First-principles data

crystal & space group & functional & result \\
\hline
monoclinic MnHC$_2$O$_3$ & #14 & DFT-r2SCAN & first moment of the normalized manganese partial phonon density of states 178 cm^-1; first moment of the normalized hydrogen partial phonon density of states 1655 cm^-1; first moment of the normalized carbon partial phonon density of states 907 cm^-1; first moment of the normalized oxygen partial phonon density of states 449 cm^-1 \\
triclinic MgGaAlTe$_2$Se$_2$ & #1 & r²SCAN+rVV10 & c$_v$ at 298 K 0.304 J/g·K \\